Relaxed structures from a DFT study of interstitial H at the 1/2⟨110⟩ edge dislocation in Ag (Fm-3m)

They can include metastable forms and reference structures, such as a clean host or a free molecule. Learned potentials proposed many of the starting structures, and made any amorphous part.

The defect in the dipole's cell (Ag744H), relaxed in PBEsol with the first 494 atoms held:
745
Lattice="44.7243 0 0 0.0742 28.0606 2.4825 0 0 9.93" pbc="T T T"
Ag 2.851 1.278 0.74
Ag 17.828 1.309 0.727
Ag 5.831 1.37 0.713
Ag 8.823 1.406 0.7
Ag 11.834 1.407 0.698
Ag 14.84 1.382 0.706
Ag 21.371 8.113 0.733
Ag 41.619 1.02 0.801
Ag 44.594 1.149 0.772
Ag 2.205 8.219 0.763
Ag 18.615 8.267 0.823
Ag 4.942 8.344 0.886
Ag 15.89 8.344 0.969
Ag 7.666 8.354 1.034
Ag 10.408 8.318 1.119
Ag 13.159 8.323 1.093
Ag 7.291 3.689 1.427
Ag 10.323 3.689 1.405
Ag 13.361 3.683 1.412
Ag 16.388 3.652 1.448
Ag 1.283 3.509 1.516
Ag 19.396 3.549 1.497
Ag 4.277 3.631 1.471
Ag 28.517 10.221 1.529
Ag 31.339 10.193 1.513
Ag 34.165 10.188 1.512
Ag 36.99 10.206 1.524
Ag 39.812 10.262 1.542
Ag 40.073 3.27 1.574
Ag 43.03 3.377 1.551
Ag 25.702 10.288 1.553
Ag 22.903 10.407 1.585
Ag 42.62 10.367 1.566
Ag 0.684 10.513 1.605
Ag 20.121 10.562 1.635
Ag 39.712 17.345 1.584
Ag 3.462 10.659 1.667
Ag 6.243 10.733 1.748
Ag 17.342 10.686 1.708
Ag 42.49 17.479 1.653
Ag 0.55 17.631 1.697
Ag 3.353 17.748 1.724
Ag 20.268 17.665 1.696
Ag 6.171 17.817 1.743
Ag 14.646 17.824 1.748
Ag 17.464 17.769 1.726
Ag 9.02 10.729 1.817
Ag 11.79 10.718 1.832
Ag 14.562 10.723 1.789
Ag 8.997 17.844 1.758
Ag 11.822 17.844 1.761
Ag 8.808 5.973 2.09
Ag 11.844 5.965 2.076
Ag 14.892 5.957 2.115
Ag 17.975 5.896 2.209
Ag 5.738 5.956 2.161
Ag 41.464 5.625 2.344
Ag 44.409 5.737 2.311
Ag 21.005 5.773 2.288
Ag 2.676 5.865 2.253
Ag 32.761 12.556 2.338
Ag 38.542 5.545 2.361
Ag 27.154 12.611 2.386
Ag 29.958 12.569 2.353
Ag 35.565 12.558 2.35
Ag 38.371 12.588 2.378
Ag 24.356 12.707 2.422
Ag 41.173 12.672 2.41
Ag 43.964 12.809 2.443
Ag 7.437 27.154 2.445
Ag 10.408 27.176 2.444
Ag 13.383 27.163 2.445
Ag 21.567 12.853 2.458
Ag 2.026 12.96 2.481
Ag 18.78 12.996 2.5
Ag 4.818 13.067 2.527
Ag 40.976 19.775 2.482
Ag 43.249 26.849 2.509
Ag 1.503 26.981 2.479
Ag 4.472 27.089 2.455
Ag 16.354 27.112 2.452
Ag 7.614 13.105 2.576
Ag 10.404 13.104 2.605
Ag 13.193 13.098 2.594
Ag 15.985 13.076 2.55
Ag 43.745 19.926 2.555
Ag 1.839 20.052 2.575
Ag 4.688 20.14 2.578
Ag 18.983 20.08 2.573
Ag 7.549 20.188 2.581
Ag 10.413 20.203 2.584
Ag 13.275 20.193 2.583
Ag 16.134 20.155 2.579
Ag 1.36 1.215 3.238
Ag 4.34 1.331 3.207
Ag 7.325 1.394 3.187
Ag 10.328 1.41 3.181
Ag 13.339 1.399 3.183
Ag 16.335 1.353 3.197
Ag 37.033 7.854 3.174
Ag 39.893 7.911 3.177
Ag 22.768 8.042 3.195
Ag 42.737 8.008 3.181
Ag 0.821 8.142 3.21
Ag 36.953 14.933 3.188
Ag 39.749 14.986 3.238
Ag 43.105 1.082 3.269
Ag 19.987 8.192 3.252
Ag 3.578 8.291 3.299
Ag 22.998 15.146 3.287
Ag 42.539 15.107 3.282
Ag 0.601 15.26 3.319
Ag 20.211 15.298 3.324
Ag 17.251 8.322 3.375
Ag 6.304 8.363 3.445
Ag 3.395 15.386 3.351
Ag 17.415 15.407 3.36
Ag 6.198 15.457 3.383
Ag 9.004 15.478 3.409
Ag 11.808 15.476 3.415
Ag 14.612 15.46 3.395
Ag 0.195 22.325 3.434
Ag 3.134 22.431 3.405
Ag 6.052 22.502 3.391
Ag 8.961 22.537 3.387
Ag 11.866 22.54 3.388
Ag 14.774 22.515 3.392
Ag 17.692 22.455 3.404
Ag 14.527 8.338 3.522
Ag 41.941 22.197 3.485
Ag 9.034 8.334 3.572
Ag 11.785 8.315 3.603
Ag 5.781 3.67 3.93
Ag 8.806 3.692 3.894
Ag 11.843 3.686 3.887
Ag 14.876 3.675 3.91
Ag 41.549 3.32 4.047
Ag 44.516 3.442 4.017
Ag 2.778 3.575 3.977
Ag 17.894 3.609 3.955
Ag 27.108 10.249 4.022
Ag 29.928 10.204 4.002
Ag 32.752 10.188 3.993
Ag 35.578 10.193 3.999
Ag 38.402 10.228 4.015
Ag 24.3 10.341 4.05
Ag 41.218 10.309 4.035
Ag 38.321 17.31 4.025
Ag 44.016 10.436 4.065
Ag 21.511 10.482 4.09
Ag 2.073 10.59 4.115
Ag 41.101 17.405 4.104
Ag 18.733 10.634 4.151
Ag 4.852 10.708 4.189
Ag 15.952 10.715 4.233
Ag 43.88 17.557 4.16
Ag 1.949 17.695 4.195
Ag 18.868 17.723 4.195
Ag 4.76 17.789 4.216
Ag 7.584 17.835 4.234
Ag 10.41 17.846 4.244
Ag 13.234 17.837 4.239
Ag 16.056 17.802 4.22
Ag 43.327 24.556 4.23
Ag 1.575 24.684 4.197
Ag 4.529 24.784 4.176
Ag 7.472 24.844 4.168
Ag 16.298 24.805 4.175
Ag 10.412 24.866 4.168
Ag 13.353 24.854 4.169
Ag 7.633 10.738 4.27
Ag 10.406 10.721 4.314
Ag 13.175 10.72 4.3
Ag 16.433 5.937 4.64
Ag 7.278 5.972 4.6
Ag 10.327 5.968 4.559
Ag 13.363 5.963 4.571
Ag 19.499 5.839 4.736
Ag 4.199 5.92 4.693
Ag 40.001 5.581 4.837
Ag 42.932 5.678 4.812
Ag 1.173 5.801 4.769
Ag 31.359 12.56 4.825
Ag 34.163 12.555 4.823
Ag 36.968 12.568 4.845
Ag 28.556 12.584 4.85
Ag 39.773 12.623 4.877
Ag 25.754 12.651 4.886
Ag 42.57 12.736 4.909
Ag 22.96 12.776 4.922
Ag 0.633 12.886 4.944
Ag 2.988 27.04 4.948
Ag 5.954 27.127 4.931
Ag 14.869 27.143 4.93
Ag 17.839 27.069 4.942
Ag 8.922 27.17 4.926
Ag 11.896 27.174 4.927
Ag 20.174 12.93 4.96
Ag 3.421 13.022 4.986
Ag 17.383 13.045 5.007
Ag 6.216 13.094 5.035
Ag 42.354 19.851 5.01
Ag 41.759 26.784 5.008
Ag 44.739 26.916 4.976
Ag 9.01 13.107 5.078
Ag 11.798 13.101 5.087
Ag 14.588 13.092 5.058
Ag 0.425 19.994 5.052
Ag 3.261 20.101 5.06
Ag 17.561 20.123 5.059
Ag 6.118 20.168 5.062
Ag 8.981 20.199 5.065
Ag 11.844 20.201 5.067
Ag 14.705 20.178 5.064
Ag 35.556 14.927 5.65
Ag 44.594 1.149 5.736
Ag 2.851 1.278 5.705
Ag 17.828 1.309 5.692
Ag 5.831 1.37 5.678
Ag 8.823 1.406 5.665
Ag 11.834 1.407 5.663
Ag 14.84 1.382 5.671
Ag 35.602 7.84 5.655
Ag 38.464 7.878 5.658
Ag 24.177 7.982 5.667
Ag 41.318 7.954 5.66
Ag 21.371 8.113 5.698
Ag 44.147 8.07 5.673
Ag 2.206 8.219 5.728
Ag 38.352 14.95 5.695
Ag 41.145 15.039 5.744
Ag 24.391 15.073 5.749
Ag 41.619 1.02 5.766
Ag 18.615 8.267 5.788
Ag 21.605 15.224 5.789
Ag 43.932 15.184 5.784
Ag 1.997 15.329 5.818
Ag 4.796 15.429 5.849
Ag 18.814 15.36 5.824
Ag 4.942 8.344 5.851
Ag 15.89 8.344 5.934
Ag 16.013 15.44 5.86
Ag 7.601 15.472 5.88
Ag 10.407 15.479 5.898
Ag 13.21 15.471 5.89
Ag 43.437 22.262 5.939
Ag 1.668 22.382 5.9
Ag 4.594 22.471 5.879
Ag 7.507 22.523 5.871
Ag 10.414 22.542 5.87
Ag 13.32 22.531 5.872
Ag 16.231 22.489 5.879
Ag 7.666 8.354 5.999
Ag 10.408 8.318 6.084
Ag 13.159 8.323 6.058
Ag 4.277 3.631 6.436
Ag 7.291 3.689 6.392
Ag 10.324 3.689 6.37
Ag 13.361 3.683 6.378
Ag 16.388 3.652 6.413
Ag 40.073 3.27 6.54
Ag 43.03 3.377 6.516
Ag 1.283 3.509 6.481
Ag 19.396 3.549 6.462
Ag 28.517 10.221 6.494
Ag 31.34 10.193 6.478
Ag 34.165 10.188 6.477
Ag 36.99 10.206 6.489
Ag 25.702 10.289 6.518
Ag 39.812 10.262 6.507
Ag 42.62 10.367 6.531
Ag 39.712 17.345 6.549
Ag 22.903 10.407 6.55
Ag 0.684 10.512 6.57
Ag 20.121 10.562 6.6
Ag 3.462 10.659 6.632
Ag 42.49 17.479 6.618
Ag 8.942 24.859 6.65
Ag 6.243 10.733 6.713
Ag 17.343 10.687 6.673
Ag 0.55 17.631 6.662
Ag 3.353 17.748 6.689
Ag 20.268 17.665 6.661
Ag 6.171 17.817 6.708
Ag 8.997 17.844 6.723
Ag 11.822 17.844 6.725
Ag 14.646 17.824 6.713
Ag 17.464 17.769 6.691
Ag 41.834 24.489 6.733
Ag 0.092 24.622 6.695
Ag 3.054 24.738 6.667
Ag 6.001 24.819 6.653
Ag 14.825 24.834 6.654
Ag 17.773 24.765 6.664
Ag 11.883 24.864 6.651
Ag 9.02 10.73 6.781
Ag 11.79 10.718 6.797
Ag 14.563 10.723 6.754
Ag 11.843 5.965 7.041
Ag 5.738 5.956 7.126
Ag 8.807 5.973 7.055
Ag 14.893 5.957 7.08
Ag 2.676 5.865 7.218
Ag 17.974 5.896 7.174
Ag 38.542 5.546 7.326
Ag 41.464 5.625 7.309
Ag 44.409 5.737 7.276
Ag 21.005 5.773 7.252
Ag 29.958 12.569 7.318
Ag 32.761 12.556 7.303
Ag 35.565 12.558 7.314
Ag 38.371 12.589 7.343
Ag 27.154 12.611 7.351
Ag 24.356 12.707 7.386
Ag 41.173 12.673 7.375
Ag 43.964 12.809 7.408
Ag 21.567 12.853 7.423
Ag 2.026 12.96 7.446
Ag 40.976 19.775 7.447
Ag 1.503 26.981 7.444
Ag 4.472 27.089 7.42
Ag 16.354 27.112 7.416
Ag 7.437 27.154 7.41
Ag 10.408 27.176 7.409
Ag 13.383 27.163 7.411
Ag 18.78 12.996 7.465
Ag 4.818 13.067 7.492
Ag 7.614 13.105 7.541
Ag 15.985 13.076 7.515
Ag 43.745 19.926 7.52
Ag 1.839 20.052 7.54
Ag 4.688 20.14 7.543
Ag 18.983 20.08 7.538
Ag 7.549 20.188 7.546
Ag 10.413 20.203 7.549
Ag 13.275 20.193 7.548
Ag 16.134 20.155 7.544
Ag 43.249 26.849 7.474
Ag 10.404 13.104 7.57
Ag 13.192 13.098 7.559
Ag 10.327 1.41 8.146
Ag 13.339 1.398 8.148
Ag 37.033 7.854 8.139
Ag 39.893 7.911 8.141
Ag 42.737 8.008 8.146
Ag 43.105 1.082 8.234
Ag 1.36 1.215 8.203
Ag 4.34 1.331 8.172
Ag 7.325 1.394 8.152
Ag 16.335 1.353 8.162
Ag 22.768 8.043 8.16
Ag 0.821 8.142 8.175
Ag 19.987 8.192 8.217
Ag 36.954 14.932 8.153
Ag 39.749 14.986 8.203
Ag 42.539 15.107 8.247
Ag 3.578 8.291 8.264
Ag 17.251 8.322 8.34
Ag 22.998 15.146 8.252
Ag 0.601 15.26 8.284
Ag 20.211 15.298 8.289
Ag 3.395 15.386 8.316
Ag 17.414 15.407 8.325
Ag 6.198 15.457 8.348
Ag 6.304 8.363 8.41
Ag 9.004 15.478 8.374
Ag 11.808 15.476 8.38
Ag 14.612 15.46 8.36
Ag 41.941 22.198 8.45
Ag 0.196 22.325 8.399
Ag 3.134 22.43 8.37
Ag 6.052 22.502 8.356
Ag 8.961 22.537 8.352
Ag 11.866 22.54 8.353
Ag 14.774 22.515 8.357
Ag 17.692 22.455 8.369
Ag 9.034 8.333 8.537
Ag 14.527 8.338 8.487
Ag 11.785 8.315 8.568
Ag 2.778 3.575 8.942
Ag 17.894 3.609 8.92
Ag 5.782 3.67 8.895
Ag 8.805 3.692 8.86
Ag 11.843 3.686 8.852
Ag 14.877 3.675 8.874
Ag 41.55 3.319 9.012
Ag 44.516 3.442 8.982
Ag 27.108 10.249 8.987
Ag 29.928 10.204 8.967
Ag 32.752 10.188 8.958
Ag 35.578 10.193 8.964
Ag 38.402 10.228 8.98
Ag 24.3 10.341 9.015
Ag 41.218 10.309 9
Ag 44.016 10.436 9.03
Ag 38.321 17.309 8.989
Ag 21.51 10.483 9.055
Ag 2.073 10.59 9.08
Ag 18.732 10.634 9.116
Ag 41.101 17.405 9.068
Ag 43.88 17.557 9.124
Ag 4.529 24.783 9.141
Ag 7.472 24.844 9.133
Ag 16.298 24.805 9.14
Ag 10.413 24.866 9.133
Ag 13.353 24.854 9.134
Ag 4.852 10.708 9.154
Ag 7.633 10.737 9.235
Ag 15.952 10.715 9.198
Ag 1.949 17.695 9.159
Ag 18.868 17.723 9.159
Ag 4.761 17.789 9.18
Ag 7.584 17.835 9.198
Ag 10.41 17.847 9.208
Ag 13.234 17.837 9.203
Ag 16.056 17.802 9.184
Ag 43.327 24.556 9.195
Ag 1.575 24.684 9.162
Ag 10.405 10.721 9.279
Ag 13.175 10.721 9.265
Ag 10.328 5.968 9.524
Ag 13.363 5.963 9.535
Ag 16.434 5.937 9.606
Ag 7.278 5.973 9.566
Ag 1.173 5.801 9.734
Ag 19.5 5.839 9.701
Ag 4.199 5.92 9.658
Ag 40.001 5.581 9.802
Ag 42.932 5.678 9.777
Ag 28.556 12.584 9.816
Ag 31.36 12.56 9.79
Ag 34.163 12.555 9.788
Ag 36.968 12.568 9.81
Ag 39.773 12.623 9.842
Ag 25.754 12.651 9.851
Ag 42.57 12.736 9.874
Ag 22.961 12.776 9.887
Ag 0.633 12.886 9.909
Ag 20.174 12.93 9.925
Ag 44.739 26.916 9.94
Ag 2.988 27.04 9.912
Ag 5.954 27.127 9.895
Ag 14.869 27.143 9.894
Ag 17.839 27.069 9.906
Ag 8.921 27.17 9.89
Ag 11.896 27.174 9.892
Ag 3.421 13.022 9.951
Ag 17.383 13.045 9.972
Ag 6.216 13.094 10
Ag 9.01 13.106 10.043
Ag 14.588 13.092 10.023
Ag 42.354 19.851 9.974
Ag 0.425 19.994 10.016
Ag 3.261 20.101 10.024
Ag 17.561 20.123 10.023
Ag 6.118 20.168 10.026
Ag 8.981 20.199 10.029
Ag 11.844 20.201 10.031
Ag 14.705 20.178 10.028
Ag 41.759 26.784 9.972
Ag 11.798 13.101 10.052
Ag 35.602 7.84 10.62
Ag 38.464 7.878 10.623
Ag 24.177 7.982 10.632
Ag 41.318 7.954 10.625
Ag 44.147 8.07 10.638
Ag 35.557 14.928 10.613
Ag 38.352 14.95 10.66
Ag 41.145 15.039 10.708
Ag 24.391 15.073 10.713
Ag 43.932 15.184 10.748
Ag 21.605 15.224 10.753
Ag 1.997 15.329 10.782
Ag 4.796 15.429 10.813
Ag 16.014 15.439 10.824
Ag 18.814 15.36 10.788
Ag 7.601 15.472 10.844
Ag 4.595 22.471 10.843
Ag 7.507 22.523 10.835
Ag 10.414 22.542 10.834
Ag 13.32 22.531 10.836
Ag 16.231 22.489 10.843
Ag 10.406 15.479 10.862
Ag 13.21 15.471 10.854
Ag 43.437 22.262 10.903
Ag 1.668 22.382 10.864
Ag 3.054 24.739 11.631
Ag 6.002 24.819 11.617
Ag 14.825 24.834 11.618
Ag 17.773 24.765 11.628
Ag 8.943 24.859 11.614
Ag 11.883 24.864 11.615
Ag 41.834 24.489 11.697
Ag 0.092 24.622 11.659
Ag 26.768 0.946 0.814
Ag 29.738 0.896 0.818
Ag 32.713 0.861 0.825
Ag 35.687 0.871 0.827
Ag 38.653 0.924 0.822
Ag 23.794 1.053 0.793
Ag 20.812 1.188 0.761
Ag 22.384 3.413 1.538
Ag 28.303 3.223 1.578
Ag 31.25 3.183 1.581
Ag 34.188 3.171 1.584
Ag 37.129 3.201 1.586
Ag 25.354 3.295 1.565
Ag 25.831 17.37 1.586
Ag 23.054 17.516 1.652
Ag 32.775 19.715 2.148
Ag 30.028 19.692 2.205
Ag 35.522 19.685 2.207
Ag 23.973 5.65 2.33
Ag 27.302 19.689 2.349
Ag 38.247 19.674 2.346
Ag 29.819 5.515 2.361
Ag 32.728 5.496 2.365
Ag 35.631 5.502 2.366
Ag 26.903 5.566 2.353
Ag 24.572 19.806 2.483
Ag 28.25 26.674 2.542
Ag 40.27 26.727 2.541
Ag 25.288 26.753 2.532
Ag 22.304 26.886 2.501
Ag 19.325 27.015 2.471
Ag 21.802 19.96 2.551
Ag 31.306 26.64 2.554
Ag 34.291 26.623 2.57
Ag 37.288 26.65 2.564
Ag 19.318 1.253 3.226
Ag 31.308 7.838 3.17
Ag 34.171 7.834 3.171
Ag 25.595 7.934 3.179
Ag 28.447 7.868 3.174
Ag 28.582 14.946 3.192
Ag 31.374 14.932 3.154
Ag 34.162 14.927 3.152
Ag 25.787 15.012 3.243
Ag 28.248 0.912 3.297
Ag 31.23 0.87 3.301
Ag 34.209 0.867 3.311
Ag 37.173 0.893 3.309
Ag 25.274 1 3.29
Ag 40.136 0.967 3.295
Ag 22.301 1.12 3.26
Ag 20.627 22.357 3.428
H 29.757 25.496 3.446
Ag 23.605 22.231 3.478
Ag 26.651 22.111 3.564
Ag 38.9 22.091 3.567
Ag 29.737 22.056 3.657
Ag 32.782 22.064 3.677
Ag 35.823 22.058 3.65
Ag 32.772 17.313 3.921
Ag 35.542 17.298 3.95
Ag 23.869 3.353 4.037
Ag 20.891 3.482 4.002
Ag 27.222 17.327 4.028
Ag 30.001 17.307 3.951
Ag 29.777 3.195 4.061
Ag 32.718 3.17 4.066
Ag 35.661 3.184 4.07
Ag 38.601 3.231 4.064
Ag 26.83 3.251 4.056
Ag 24.443 17.437 4.105
Ag 21.663 17.594 4.159
Ag 22.223 24.59 4.22
Ag 19.251 24.716 4.191
Ag 34.302 24.343 4.345
Ag 28.199 24.353 4.326
Ag 37.33 24.35 4.315
Ag 40.338 24.427 4.272
Ag 25.216 24.456 4.267
Ag 31.293 24.335 4.361
Ag 31.397 19.713 4.646
Ag 34.149 19.709 4.646
Ag 28.363 5.533 4.841
Ag 31.274 5.499 4.846
Ag 34.179 5.494 4.848
Ag 37.087 5.521 4.848
Ag 25.442 5.602 4.826
Ag 22.494 5.71 4.795
Ag 28.661 19.681 4.756
Ag 36.885 19.671 4.753
Ag 25.938 19.736 4.904
Ag 39.609 19.711 4.902
Ag 23.193 19.886 5.007
Ag 20.397 20.025 5.047
Ag 26.762 26.712 5.037
Ag 38.782 26.68 5.036
Ag 23.792 26.819 5.001
Ag 20.812 26.953 4.967
Ag 32.806 26.633 5.061
Ag 35.797 26.632 5.053
Ag 29.775 26.66 5.079
Ag 32.767 14.931 5.631
Ag 20.811 1.188 5.726
Ag 29.877 7.85 5.653
Ag 32.739 7.832 5.652
Ag 27.019 7.896 5.658
Ag 29.979 14.938 5.652
Ag 27.185 14.971 5.701
Ag 26.765 0.946 5.778
Ag 29.739 0.883 5.777
Ag 32.716 0.86 5.788
Ag 35.69 0.872 5.794
Ag 38.653 0.924 5.787
Ag 23.79 1.054 5.759
Ag 22.108 22.296 5.93
Ag 19.155 22.41 5.896
Ag 40.432 22.137 6.003
Ag 25.119 22.166 6
Ag 28.204 22.084 6.102
Ag 37.361 22.065 6.095
Ag 31.261 22.07 6.158
Ag 34.301 22.061 6.155
Ag 31.386 17.315 6.411
Ag 34.156 17.308 6.41
Ag 28.305 3.213 6.542
Ag 31.247 3.173 6.547
Ag 25.352 3.296 6.531
Ag 22.383 3.414 6.504
Ag 28.613 17.311 6.47
Ag 36.931 17.295 6.466
Ag 34.188 3.171 6.55
Ag 37.13 3.202 6.551
Ag 25.832 17.372 6.551
Ag 23.054 17.516 6.617
Ag 23.714 24.522 6.722
Ag 20.734 24.657 6.686
Ag 29.744 24.348 6.837
Ag 32.785 24.346 6.835
Ag 35.823 24.341 6.813
Ag 26.72 24.403 6.777
Ag 38.838 24.379 6.776
Ag 32.773 19.719 7.112
Ag 30.027 19.704 7.172
Ag 35.52 19.687 7.171
Ag 29.82 5.512 7.324
Ag 32.725 5.492 7.329
Ag 35.631 5.503 7.331
Ag 26.905 5.562 7.317
Ag 23.973 5.651 7.296
Ag 27.301 19.698 7.312
Ag 38.246 19.674 7.311
Ag 24.572 19.806 7.447
Ag 19.324 27.015 7.436
Ag 21.801 19.96 7.515
Ag 31.285 26.63 7.529
Ag 34.299 26.626 7.542
Ag 37.291 26.649 7.529
Ag 28.268 26.666 7.518
Ag 40.27 26.727 7.506
Ag 25.281 26.756 7.503
Ag 22.302 26.886 7.466
Ag 31.308 7.838 8.134
Ag 34.17 7.833 8.135
Ag 25.596 7.933 8.143
Ag 28.448 7.868 8.137
Ag 31.374 14.933 8.119
Ag 34.162 14.928 8.117
Ag 22.302 1.12 8.226
Ag 19.319 1.253 8.191
Ag 28.582 14.948 8.157
Ag 25.787 15.013 8.208
Ag 28.256 0.906 8.263
Ag 31.223 0.864 8.267
Ag 34.202 0.861 8.273
Ag 37.172 0.892 8.275
Ag 25.281 0.994 8.251
Ag 40.136 0.967 8.26
Ag 23.599 22.229 8.438
Ag 20.626 22.357 8.392
Ag 26.65 22.114 8.531
Ag 38.901 22.091 8.531
Ag 29.738 22.069 8.63
Ag 32.785 22.065 8.645
Ag 35.83 22.057 8.613
Ag 30.001 17.31 8.916
Ag 32.772 17.314 8.884
Ag 35.543 17.297 8.914
Ag 26.831 3.25 9.019
Ag 29.777 3.196 9.026
Ag 32.717 3.169 9.029
Ag 35.658 3.181 9.034
Ag 38.6 3.231 9.03
Ag 23.872 3.35 9.002
Ag 20.892 3.482 8.967
Ag 27.222 17.33 8.992
Ag 24.443 17.438 9.07
Ag 21.663 17.594 9.124
Ag 40.339 24.427 9.237
Ag 25.207 24.454 9.223
Ag 22.22 24.591 9.186
Ag 19.251 24.716 9.155
Ag 31.272 24.346 9.314
Ag 34.311 24.339 9.302
Ag 28.221 24.366 9.284
Ag 37.334 24.351 9.281
Ag 31.399 19.713 9.611
Ag 34.149 19.704 9.61
Ag 28.662 19.684 9.719
Ag 36.885 19.67 9.718
Ag 28.363 5.535 9.805
Ag 31.274 5.501 9.81
Ag 34.178 5.495 9.813
Ag 37.086 5.52 9.812
Ag 25.442 5.602 9.791
Ag 22.495 5.709 9.76
Ag 25.941 19.736 9.87
Ag 39.609 19.71 9.867
Ag 20.813 26.953 9.932
Ag 23.193 19.885 9.972
Ag 20.397 20.025 10.012
Ag 29.773 26.646 9.99
Ag 32.787 26.623 10.014
Ag 35.796 26.631 10.019
Ag 26.779 26.701 9.99
Ag 38.781 26.681 10.002
Ag 23.793 26.817 9.967
Ag 32.739 7.833 10.617
Ag 27.019 7.896 10.623
Ag 29.877 7.85 10.618
Ag 29.979 14.936 10.616
Ag 32.768 14.93 10.595
Ag 27.184 14.971 10.665
Ag 22.106 22.296 10.896
Ag 19.155 22.41 10.861
Ag 40.431 22.137 10.968
Ag 25.104 22.161 10.957
Ag 28.189 22.077 11.067
Ag 31.27 22.062 11.126
Ag 34.31 22.054 11.114
Ag 37.363 22.065 11.061
Ag 28.613 17.307 11.433
Ag 31.388 17.31 11.375
Ag 34.157 17.306 11.375
Ag 36.932 17.295 11.431
Ag 29.743 24.33 11.744
Ag 26.695 24.392 11.727
Ag 38.839 24.38 11.742
Ag 23.711 24.521 11.688
Ag 20.733 24.657 11.652
Ag 32.806 24.336 11.787
Ag 35.823 24.339 11.779
